Simulation summary

Within PBEsol, FeIn2Se4 (space group I-42m) is found to have a unit cell dimension a of 5.772 Å, a cell parameter along the c axis of 11.23 Å, a volumetric mass density of 5.337 g cm⁻³, an average distance from each atom to its closest neighbor of 2.458 Å and an average distance from In to its 4 nearest neighbors of 2.615 Å. Neutral mercury on the magnesium site in MgHg₃Se₂Te₂ (space group Cmm2) (32-atom supercell, referenced to the pure elements) was studied in MS-PBEl, where its E_f equals 1.74 eV. Within PBEsol, magnesium on the calcium site (site 3 of 3) in Ca₅Ga₂N₄ (space group P2₁/c) (1/20 substitution) is found to have a substitution energy of 0.86 eV. Within PET-OMAD-S (machine-learned potential), Ta₂W₄GaB₇ (space group C2) is found to have a Hill-averaged shear modulus G_H of 147.6 GPa, a Young's modulus E in the Hill approximation of 375.5 GPa, a highest Γ-point phonon frequency of the simulation cell of 735.8 cm⁻¹, a Poisson's ratio (Hill) of 0.273, a longitudinal wave speed c_L in a polycrystal of 5.805 km/s and a shear sound speed (polycrystalline) of 3.246 km/s. Within HSE06, a neutral scandium monovacancy (site 2 of 2) in Sc₃Te₄ (space group Pbam) (28-atom cell, Sc-rich growth conditions) (remark: doubtful: it includes the strain energy of another functional's geometry) is found to have an E_f of 1.82 eV. Bi substituting for Sb in RbKNaSb (space group F-43m) (1 in 8) was studied in OFR2, where its calculated widest gap in the density of states around E_F equals 0.925 eV and its calculated energy gap between occupied and unoccupied states equals 0.925 eV. Within LDA, LaPdSi(110) (space group I4₁md) (12.0 Å thick) is found to have an electronic density of states near the Fermi level (within about 0.2 eV) of 0.582 states/eV per atom. Within HSE06, the (111) surface of RhNi3 (space group Pm-3m) (8.2 Å film) (remark: doubtful: it includes the strain energy of another functional's geometry) is found to have a γ_surf of 1.16 J m⁻². ZrTiTe₂Se₂ (space group P2/m) was studied in rev-vdW-DF2, where its electronic density of states near the Fermi level (within about 0.4 eV) equals 0.416 states/eV per atom. Within HSE06, HfCu₂(10-11) (space group P6/mmm) (15.6 Å thick) is found to have an electronic density of states near the Fermi level (within about 0.2 eV) of 0.472 states/eV per atom. BaAu2SiS2Se2 (space group P21212) was studied in HSE06, where its strong optical absorption onset E_onset at 10 μm⁻¹ equals 3.527 eV, its reflectance (589 nm) equals 18.72 %, its refractive index n (λ = 589 nm) equals 2.525, its 589 nm extinction coefficient equals 0.008, its refractive index n (λ = 193 nm) equals 2.276 and its 193 nm extinction coefficient equals 1.594. Within r2SCAN+rVV10, rhenium on the zirconium site in ZrO₂ (space group Pca2₁) (1/8 substitution) (remark: doubtful: it includes the strain energy of another functional's geometry) is found to have a substitution energy of 7.87 eV. Within PBEsol+DMFT, CoPt₈(110) (space group I4/mmm) (17.5 Å thick) is found to have a largest paramagnetic-state d-shell local moment at long times of 1.833 Bohr magnetons and a largest instantaneous d-shell magnetic moment of 2.026 Bohr magnetons. Zr₄Co(010) (space group Ibam) (12.6 Å thick) was studied in LDA, where its electronic density of states near the Fermi level (within about 0.2 eV) equals 1.332 states/eV per atom. Within AM05, PtAg₃ (space group Pm-3m) (remark: doubtful) is found to have an electronic density of states near the Fermi level (within about 0.4 eV) of 0.305 states/eV per atom. Within rev-vdW-DF2, a neutral hydrogen monovacancy (site 1 of 2) in Y₂H₂BrI₃ (space group P3m1) (32-atom supercell, referenced to the pure elements) is found to have an E_f of 1.11 eV. Within HSE06, Sc₄OsCl₄(110) (space group C2/c) (15.9 Å thick) is found to have an electron affinity χ of 2.28 eV. Within r2SCAN, Au substituting for Fe in FeIr3 (space group Pm-3m) (1 in 8) is found to have an electronic density of states near the Fermi level (within about 0.4 eV) of 0.953 states/eV per atom, a spin polarization around the Fermi energy of 18.52 %, a net μ_spin per cell of 26.26 Bohr magnetons and a maximum atom-resolved spin moment of 3.309 Bohr magnetons. Within r2SCAN, Y₃Rh₂AuIn₃ (space group P-62m) (remark: doubtful: the k-mesh, or the interpolation on it, may be too coarse) is found to have a unit cell dimension a of 7.649 Å and a cell parameter along the c axis of 3.857 Å. Within PBEsol, cobalt on the aluminum site in chalcopyrite AgAlSe₂ (1/8 substitution) (remark: doubtful: the moment doesn't fit the electron count, so bands are partly filled on this k-mesh) is found to have a net μ_spin per cell of 2.892 Bohr magnetons and a maximum atom-resolved spin moment of 1.958 Bohr magnetons. Within GW (G₀W₀@r2SCAN), GaSH (space group P1) is found to have a calculated widest gap in the density of states around E_F of 3.635 eV and a calculated energy gap between occupied and unoccupied states of 3.635 eV. Nb₂TiMoC₄ (space group I-4m2) was studied in r2SCAN, where its unit cell dimension a equals 4.414 Å and its cell parameter along the c axis equals 8.814 Å. Neutral vanadium on the tantalum site in TaNb₄VN₆ (space group R3) (48-atom supercell) was studied in r2SCAN, where its electronic density of states near the Fermi level (within about 0.4 eV) equals 0.225 states/eV per atom. FePd₅(010) (space group Cmmm) (11.4 Å thick) was studied in HSE06, where its electronic density of states near the Fermi level (within about 0.2 eV) equals 0.446 states/eV per atom, its spin polarization around the Fermi energy equals -67.44 % and its maximum atom-resolved spin moment equals 3.844 Bohr magnetons.